With LDA, we obtain for an AbbA BccB bilayer of GaSe-type Ga2SeTe with an Te/Te interface, atomic planes Se-Ga-Ga-Te-Te-Ga-Ga-Se from the bottom (sites lettered from the bottom, anions in capitals) (remark: not checked against measurements) an E_VBM − E_vac (top side) of -5.487 eV and an E_CBM − E_vac (top side) of -4.463 eV.
With r2SCAN, we obtain for the Be_{In}–P_{In} complex in ZB indium(III) phosphide (charge 0, Cs symmetry, local vibrational mode: the 9th highest of 13 found about its light atoms, in a phonon gap) (remark: further local modes may be missing) a fractional contribution to the mode kinetic energy from a P neighbour 2.27 Å away from the Be of the defect of 0.24, a fraction of the mode's kinetic energy on one P atom 2.31 Å from the defect P atom of 0.19, a mode KE fraction on P at 2.28 Å from the defect P (maximum over 2 such atoms) of 0.11, a kinetic energy distribution (KED) fraction for the Be atom in the defect of 0.10, an E_kin(atom)/E_kin(mode) for P at 2.28 Å from the defect P (smaller ratio of 2 such atoms) of 0.10 and a kinetic energy distribution (KED) fraction for the P atom in the defect of 0.07.
Calculations on F-43m ZnTe containing 2.8×10²⁰ cm⁻³ of Al_Zn defects (1.56% of Zn sites) (periodic array of neutral dopants, at the undoped r2SCAN+rVV10 lattice, no spin-orbit coupling) with TASK on r²SCAN geometries (remark: not checked against measurements) yield a CBM-referenced L-valley energy of the dopant-free host of 0.262 eV and a change from undoped to doped in the band-edge-referenced energy of the L conduction valley of -0.014 eV.
With r²SCAN on HSE06 geometries, we obtain for Hf on Al's site next to a vacancy of O in theta-Al2O3 [C2/m] (charge 0, spin 1/2, on the Al site with 6 O at a mean 1.93 Å and the O site with 3 Al at a mean 1.79 Å, about Cs symmetry, nucleus: O with 2 Al at 1.75 to 1.89 Å and 1 Hf at 2.07 Å, 2.07 Å from the atom with the most spin, mean of 2 alike) a N↑ − N↓ in the atom's Voronoi cell of 0.043 electrons.
With LDA, we obtain for barium-doped Hf0.5Zr0.5O2 in the polar Pca2_1 phase, Ba on 6.25% of cation sites with compensating V_O on 3.12% of O sites ((111) film at 0% biaxial strain, one quasi-random Hf15Zr15Ba2O62 cell, single domain, axis 1 the long one and 3 along the polarization as counted from fluorite) (remark: not checked against measurements) a piezoelectric stress constant e33 of -1.80 C/m², a piezoelectric stress constant e31 of -1.17 C/m², a piezoelectric stress constant e32 of -1.92 C/m², a piezoelectric stress constant e15 of -0.19 C/m² and a piezoelectric stress constant e24 of 0.54 C/m².
Calculations on atomic F adsorbed on Si-terminated Mo3Si(110) precovered with 14.8 F per nm² (1.35 nm² cell) with RPBE//rev-vdW-DF2 (remark: the same calculation in rev-vdW-DF2 missed its lab check on clean surfaces; the surface itself rearranges; the layer has a lower arrangement that the search missed; may include a further rebuilding of the surface) yield a surface binding energy of the adsorbate, E_b (negative if bound) of -3.95 eV.
With HSE06 ΔSCF on r²SCAN+rVV10 geometries, we obtain for a Cl atom (in Cl2Hf; bonded to Hf; accepting an H bond from O; one of 2 alike) of the adsorbed product of the step O-HfCl3* + H → O-HfCl2* + HCl (earlier: HfCl4 binds at O-H and loses Cl as HCl) on SiO2(101) (α-cristobalite, single SiOH: 4.9 nm⁻²) (coverage 0.61 per nm²) (remark: not checked against measurements; the product may have lower forms) a Cl 2p3/2 core-level shift (CLS) from the line of Cl bound to Hf in gas-phase HfCl4 of -1.81 eV.
With HISS, we obtain for the point defect Ta_{Hf} in ordered Hf0.5Zr0.5O2 [Pc] (net spin 0 μB at charge +1 and 1 μB at charge 0) (remark: the host also self-traps holes; such values missed their lab check) a photon energy of vertical emission on hole capture at charge 0, if radiative of 4.14 eV and a vertical optical ionization energy, hole to the valence band, initial charge state +1 of 6.15 eV.
Calculations on the point defect Na_{Ga} in cubic gallium antimonide (charge -2, Na relaxed off the site, like an interstitial beside a vacancy, no free-carrier scattering) with PBEsol (partly with r²SCAN force constants) + T-matrix and Boltzmann transport (remark: the same calculation in r2SCAN missed its lab check on dopants that give free carriers; the defect's scattering is probably a little low; from a small supercell, whose images affect the defect strongly; the host's gap nearly or wholly closes in this functional) yield a critical defect density n_c for a 10% loss of lattice thermal conductivity (LTC) at 300 K of 1.5e+18 cm⁻³ and a critical defect density n_c for a 50% loss of lattice thermal conductivity (LTC) at 300 K of 2.9e+19 cm⁻³.
With PBEsol ΔSCF on r²SCAN+rVV10 geometries, we obtain for a Si atom (in SiH; bonded to H, and to 4 Ta of the surface) of the adsorbed product of the step SiH3* → SiH2* + H* (earlier: SiH4 dissociates at its bond to H) on bare Ta(110) (coverage 0.81 per nm²) (remark: not checked against measurements; the product may have lower forms) an E_B(Si 2p3/2) + Φ(adsorbate-free surface) − E_B(Si 2p3/2 of Si bonded to 4 H in gas-phase SiH4) of -3.26 eV.
With PBEsol, we obtain for the band of the skeletal bend at C bonded to O and Ru (mixed with the skeletal bend at Ru bonded to six C and N; the higher in wavenumber of 2 such; one mode per cell) at the reacting site after the step Ru(chd)(CO)3 → Ru(chd)(CO)2* + CO (chd = 1,3-cyclohexadiene) on β-Si3N4(0001) with 6.0 NH2 and 6.0 NH per nm² (1.5 nm² cell) (remark: not checked against measurements; the product may have lower forms; less sure, as it couples to atoms that were held) an I_IR per cell (E ⊥ surface) of 0.0 km/mol.
Calculations on an ordered monolayer of the thiol C6H6S (R-SH → RS* + H*, R = phenyl, H* on a surface anion) on bare (100) surface of MgO (3.25 molecules per nm², 2 per cell) with rev-vdW-DF2 (remark: this kind of calculation missed its lab check; such tilts were far too large; protons moved, so the layer isn't quite the equation's product) yield an average chain tilt angle with respect to the surface normal of 63 deg.
Calculations on adsorbed atomic Cl on the (110) surface of RuAl [Pm-3m] (unreconstructed, with the step along [1-11], on the vicinal (5 4 -1) surface with terraces 10.9 Å wide, one Cl per 10.3 Å of step, with Cl in the terrace's middle, bonded to 2 Ru of the terrace and 1 Al of the terrace) with r²SCAN+rVV10 on rescaled PBEsol geometries (remark: not checked against measurements; run without spin, though a magnetic state may lie lower) yield a relative energy ΔE with respect to the most favorable terrace site of 0.09 eV.
With PBEsol on rescaled r²SCAN geometries, we obtain for one additional N atom incorporated in an amorphous Mo2C matrix (in one cell, at the most stable site, with nearby atoms Mo 2.06, Mo 2.10, Mo 2.11, Mo 2.13, Mo 2.13, Mo 2.24 Å away, without zero-point energy) (remark: not checked against measurements; a cell of the glass isn't fully settled; a learned potential made the glass) a lowest site solution energy per atom referenced to gaseous N2 of -1.67 eV.
Calculations on an ordered monolayer of the phosphonic acid C11H26NO3P (R-PO(OH)2 → RPO3H* + ½ H2, R = 11-aminoundecyl) on bare Ir(111) surface with optB88-vdW on rev-vdW-DF2 geometries (remark: this kind of calculation missed its lab check) yield a grafting density giving the lowest per-molecule energy (of 3.93, 4.49 and 5.24) of 3.93 molecules/nm².
With G0W0@ωB97X-D3(BJ)//ωB97X-D3(BJ), we obtain for gaseous GeF2Br (name: bromodifluorogermyl radical) (remark: not checked against measurements) an IE of occupied level 13, numbered from the top with degenerate levels merged of 19.0 eV, an IE of occupied level 14, numbered from the top with degenerate levels merged of 19.5 eV, an IE of occupied level 15, numbered from the top with degenerate levels merged of 25.1 eV, an IE of occupied level 16, numbered from the top with degenerate levels merged of 36.5 eV and an IE of occupied level 17, numbered from the top with degenerate levels merged of 37.0 eV.
Calculations on Ge on W's site in W [Pm-3n] (the lowest of the inequivalent sites) with RPBE on r²SCAN geometries (remark: not checked against measurements) yield a solution energy of Ge relative to bulk Ge of 0.94 eV.
Calculations on the tetragonal (P42/nmc) phase of Hf0.5Zr0.5O2 with cation-site Sc on 6.25% of cation sites and anion-site Cl on 3.12% of anion sites (stress-free, one quasi-random Hf15Zr15Sc2O62Cl2 cell) with r2SCAN (remark: the same calculation in r2SCAN+rVV10 missed its lab check; the tetragonal cell is distorted, and is tetragonal only on average) yield a mean static relative permittivity at constant strain of 32.5, a lowest principal static dielectric constant at constant strain of 20.1, an intermediate principal static κ at fixed strain of 37.0 and a largest principal static dielectric constant at fixed strain of 40.3.
Calculations on the Al_{Hf}–Al_{Hf} complex in baddeleyite-type hafnia (net spin 1 μB at charge -1 and 0 μB at charge -2, in a metastable form at charge -2) with r²SCAN + one-dimensional multiphonon theory with HSE06 coupling (remark: one charge is never the lowest (negative U); the host also self-traps holes; from an extrapolated curve; near or past the s-wave limit, so it only shows fast capture; such values missed their lab check badly, and real capture can be far faster) yield a σ_p(T = 300 K) for direct multiphonon capture of a hole at a defect of charge -2 of 7.3e-13 cm².
Calculations on an O dangling bond (backed by one Si) with added H near the interface of amorphous SiO2 on monolayer MoS2 (1.1 Å into the amorphous SiO2 from interface 1) with HISS (remark: one site in one model; a lower structure may be missing; the same calculation in HSE06 missed its lab check) yield a binding energy E_b referenced to an isolated H atom, positive for a bound state, with the defect charge unchanged at 0 of 5.77 eV, an energy released on binding a free H atom, Fermi level at the middle of the monolayer MoS2 band gap of 4.62 eV and a passivation energy relative to a free H atom (positive for binding), E_F at the conduction-band edge of monolayer MoS2 of 3.55 eV.
With PW6B95-D3(BJ)//ωB97X-D3(BJ), we obtain for the product complex of the gas-phase abstraction Al(CH3CH(CH3)O)(CH3)2 + O → Al(CH3CH(CH3)O)(CH2)(CH3) + OH (triplet) (remark: not checked against measurements) a ΔH_298 with respect to the isolated reactants of -223.3 kJ mol⁻¹.
With HSE06+D3(BJ), we obtain for a selenium vacancy with an added oxygen atom near the interface of amorphous Al2O3 on monolayer WSe2 (1.6 Å into the monolayer WSe2 from interface 1) (remark: one site in one model; shallow levels aren't counted; includes a wider rearrangement of the stack) a most stable charge state for E_F at the valence band maximum of monolayer WSe2 of 0.00 e and a q_stable (E_F = E_CBM of monolayer WSe2) of -2 e.
With PBEsol ΔSCF on HSE06 geometries, we obtain for an As atom (bonded to 1 Al at 2.42 Å and 3 Ga at 2.45 to 2.49 Å; 4.1 Å from the defect's centre; 4.9 Å into the Al0.25Ga0.75As from the interface) at Ga on As's site (charge -2; 5.0 Å into the Al0.25Ga0.75As from the interface) in a stack of coherent epitaxial film of Al0.25Ga0.75As on the (001) surface of GaAs (remark: atoms' shifts narrowly missed their lab check; one small model of the interface; the alloy is an ordered stand-in) an As 3d CLS vs. the same atom with the defect absent of -0.49 eV, an initial-state contribution to the As 3d core-level shift relative to the same atom without the defect of -0.48 eV and an As 3d ΔBE, final-state part (with defect minus without, same atom) of -0.01 eV.
Calculations on the reaction Si-H + HCl → Si-Cl + H2 of one molecule with one Si-H bond in silicon-rich hydrogenated amorphous silicon nitride (SiN:H) with 13% H (modelled as Si52N56H16) (at one 1.48 Å bond picked as typical, with the attacked Si bonded to 1 H, 2 N and 1 Si, and the leaving H to 1 Si) with PBE0-D3(BJ) on r²SCAN+rVV10 geometries (remark: the glass is a bond-switching model) yield a theoretical band gap at Γ of the host cell before the molecule is added of 4.09 eV, a theoretical cell bandgap at the Γ point with the molecule adjacent, prior to reaction of 4.14 eV and a theoretical HOMO–LUMO gap of the product cell at Γ of 4.10 eV.
With HISS, we obtain for F on O's site in amorphous Ga-Zn oxide (Ga:Zn = 5:1) (at an O site originally bonded to Ga at 1.84 Å, Ga at 1.86 Å, Zn at 2.03 Å, Fermi level at the conduction band minimum, against ½F2 and ½O2) (remark: a learned potential made the glass; not checked against measurements; one site in one model; the ion has left its site, so it's more like an interstitial near a neutral vacancy) a ΔE_f (charge -1) of -0.33 eV.
Calculations on a shorted capacitor of polar (Pca21) Hf0.5Zr0.5O2 (001) between Ti-ended TiN(111) electrodes (8 cation planes thick, ordered alloy, rock-salt TiN strained to fit the film, abrupt single-domain model, polarization counted from cubic fluorite, polarized from bottom to top, with one O moved from the film's outermost layer into the electrode at the top interface, one per 79 Å², neutral cell) with r²SCAN+rVV10 (remark: not checked against measurements; an electrode reconstructed; the defect may be spread over several sites; the film became distorted at an interface) yield a Bader electron transfer ΔN (defect → bottom-electrode atoms) of 0.04, a net electrons gained by the top electrode's host atoms from the defect (QTAIM) of -0.56, a Bader atomic charge of the relocated O of -1.45 e and a depth of the moved O beyond the electrode's interfacial metal plane of 1.06 Å.
Calculations on the metal atom (of those within 4 Å) whose 1s level changes most at an O vacancy (charge +2) in amorphous In-Ga-Zn-O (In:Ga:Zn = 3:1:2) with LAK on r²SCAN geometries (remark: such values missed their lab check; a learned potential made the glass; some sites include a lasting rearrangement of the glass) yield a mean absolute ⁶⁷Zn quadrupolar coupling constant C_Q over 12 sites where that atom is Zn of 34.7 MHz, a lowest absolute value of C_Q(⁶⁷Zn) across 12 Zn-occupied sites of 14.4 MHz, an unsigned ⁶⁷Zn QCC (C_Q), max. over 12 Zn sites of 55.3 MHz, a 1σ dispersion in the magnitude of C_Q (e²qQ/h) for ⁶⁷Zn over 12 zinc sites of 15.1 MHz and an average of abs(C_Q) for zinc-67 over the 6 sites where it is bound to 4 O of 25.8 MHz.
Calculations on a free-standing (110) slab, 2.29 nm thick, of osmium monosilicide [Pm-3m] (11 atomic layers, 300 K, current along [001], by projection on atomic spheres) with r2SCAN yield a layer-resolved ballistic conductance fraction (layer 1 from the top, mixed Os–Si plane) of 18.8 %, a layer-resolved ballistic conductance fraction (layer 2 from the top, mixed Os–Si plane) of 8.4 %, a layer-resolved ballistic conductance fraction (layer 3 from the top, mixed Os–Si plane) of 7.7 %, a layer-resolved ballistic conductance fraction (layer 4 from the top, mixed Os–Si plane) of 6.2 %, a layer-resolved ballistic conductance fraction (layer 5 from the top, mixed Os–Si plane) of 6.0 % and a layer-resolved ballistic conductance fraction (layer 6 from the top, mixed Os–Si plane) of 6.1 %.
Calculations on the breaking of the Si-N bond by F⁻(aq) in silicon nitride modeled as the cluster SiF3-NHSiH3 (6 further explicit waters, etchant at 1 mol/L, associative path) with PBE0-D3(BJ)/SMD//B3LYP-D4 (remark: this method missed its lab check) yield a Gibbs energy ΔG at 25 °C of the third intermediate (an adduct) referenced to infinitely separated reactants of -5.4 kJ mol⁻¹, a free energy ΔG of the fourth reaction intermediate referenced to infinitely separated reactants (adduct, 25 °C) of -54.8 kJ mol⁻¹, a G_rel of the 5th TS (Si-N bond scission, T = 25 °C, referenced to separated reactants) of -33.4 kJ mol⁻¹ and a G_rel of the product complex (25 °C, reference: infinitely separated reactants) of -50.0 kJ mol⁻¹.
With DD-RSH-CAM, we obtain for Bi on Mg's site in MgZnSe2 [P-4m2] (an ordered alloy) (remark: a lower state may be missing; a further charge may be stable) a maximum stable charge state, q_max of 1 e and a lowest charge state that is stable of -1 e.
Calculations on the point defect Nb_{La} in cubic lanthana [Ia-3] (on the 24d site with 6 O neighbours at a mean 2.45 Å) with HSE06 (remark: less sure for a partly filled d or f shell; r2SCAN misplaces the host's 4f levels; the host's gap may be too narrow) yield a trap level E_t − E_v (0/-1) of 4.56 eV and a trap depth E_c − E_t (0/-1) of 0.38 eV.
Calculations on C54-TiSi2(001), restructured from the clean surface, after adsorbing 15.3 S per nm² (1.57 nm² cell) with r²SCAN+rVV10 (remark: a rebuilt layer, which a real surface needn't reach; from a provisional projection) yield a mean ICOHP of the intact back bonds to Si, Ti before the modification (surface Si bonded to 1 S of the added atoms) of -1.97 eV and a mean ICOHP of the intact back bonds to Si, Ti after the modification (surface Si bonded to 1 S of the added atoms) of -2.05 eV.